{"compound": "Ru₂B₃", "space_group": "P6₃/mmc", "system": "(0001) plane strained biaxially by +1%, remaining dimensions unchanged", "method": "DFT-PBEsol", "wavenumber of the lowest-lying optical phonon at the Brillouin zone centre (negative if imaginary) [cm^-1]": 121.0}
{"compound": "BaSrTiSnO₆", "space_group": "Pmmm", "method": "DFT-PBE", "wavenumber of the lowest-lying optical phonon at the Brillouin zone centre (negative if imaginary) [cm^-1]": -261.2}
{"compound": "BaPbSn₂O₆", "space_group": "Amm2", "method": "SevenNet-l3i5 (machine-learned potential)", "wavenumber of the lowest-lying optical phonon at the Brillouin zone centre (negative if imaginary) [cm^-1]": -34.12}
{"compound": "MgCdS₂", "space_group": "R3m", "method": "DFT-PBE", "wavenumber of the lowest-lying optical phonon at the Brillouin zone centre (negative if imaginary) [cm^-1]": 36.95, "average electronic part of the relative permittivity": 4.960, "direction-averaged n(0)": 2.227}
{"compound": "PbFI", "system": "two-dimensional crystal, biaxial strain ε∥ = -1.5%", "method": "SevenNet-l3i5 (machine-learned potential)", "wavenumber of the lowest-lying optical phonon at the Brillouin zone centre (negative if imaginary) [cm^-1]": 38.24}
{"compound": "MoCr₂Pb₆", "space_group": "C222", "method": "PET-OMat-S (machine-learned potential)", "remark": "not the ground state", "wavenumber of the lowest-lying optical phonon at the Brillouin zone centre (negative if imaginary) [cm^-1]": -42.70}
{"compound": "Pb₃SeTe₂", "space_group": "P3̄m1", "method": "PET-OMAD-S (machine-learned potential)", "wavenumber of the lowest-lying optical phonon at the Brillouin zone centre (negative if imaginary) [cm^-1]": 42.52}
{"compound": "Cs₂Pb₂Cl₃Br₃", "space_group": "Cm", "method": "DFT (LDA)", "wavenumber of the lowest-lying optical phonon at the Brillouin zone centre (negative if imaginary) [cm^-1]": -27.66}